DFT results

We ran r2SCAN+D3(BJ) on SrCaW2O8 (space group I-4) and found that its highest zone-centre vibration of the computed cell is 935.3 cm⁻¹ and its energy of mixing from SrWO4 and CaWO4 in the I41/a structure is 8.695 meV/atom. We ran PET-OMat-S (machine-learned potential) on Pb2Sn2SSe2Te (space group Pmm2) and found that its highest zone-centre vibration of the computed cell is 185.4 cm⁻¹. We ran PBEsol on indium gallium phosphide (InGa2P3) (space group Cc) and found that its highest zone-centre vibration of the computed cell is 375.0 cm⁻¹. We ran PBEsol on Sr3AsP (space group P3m1) and found that its highest zone-centre vibration of the computed cell is 223.4 cm⁻¹ and its energy of mixing from Sr3P2 and Sr3As2 in the P-3m1 structure is 3.171 meV/atom. When CaFCl (space group R-3m) is calculated with rVV10, the highest zone-centre vibration of the computed cell is 344.2 cm⁻¹. When strontium lutetium bismuth oxide (Sr2LuBiO6) (space group Fm-3m) is calculated with BLYP+D3, the highest zone-centre vibration of the computed cell is 699.4 cm⁻¹. When barium silver gold oxide (Ba2AgAuO4) (space group C2/m) is calculated with r2SCAN+D4, the highest zone-centre vibration of the computed cell is 553.9 cm⁻¹. When strontium iron oxide (SrFe2O6) (space group P-31m) is calculated with r²SCAN (remark: not the ground state), the highest zone-centre vibration of the computed cell is 694.8 cm⁻¹ and the largest spin moment on one atom is 2.384 μB. We ran optPBE-vdW on CSbO3 (space group R-3m) and found that its highest zone-centre vibration of the computed cell is 1430 cm⁻¹. We ran r2SCAN+rVV10 on GeO2 (space group Cmc21) and found that its highest zone-centre vibration of the computed cell is 704.9 cm⁻¹. When unstrained NiO (rhombohedral, R-3m) is measured, the ordered moment is 2 μB (for Ni, neutron diffraction). We ran PBEsol on nickel oxide (space group R-3m) (-1.5% uniaxial strain along [11-20]) and found that its highest zone-centre vibration of the computed cell is 431.2 cm⁻¹, its largest spin moment on one atom is 1.302 μB, its energy relative to the unstrained cell is 1.082 meV/atom and its uniaxial stress, positive in tension is -2.642 GPa. We ran HSE06 on francium palladium platinum hydride (Fr2PdPtH4) (space group Amm2) and found that its highest zone-centre vibration of the computed cell is 2029 cm⁻¹ and its energy of mixing from FrPdH2 and FrPtH2 in the Cmcm structure is -40.63 meV/atom.